First-principles data

Pd5Pt3Si (Imm2) by r2SCAN (remark: doubtful: the cell and its end members may not have kept one structure) → mixing enthalpy with respect to I4/mmm Pd8Si and I4/mmm Pt8Si -11.88 meV per atom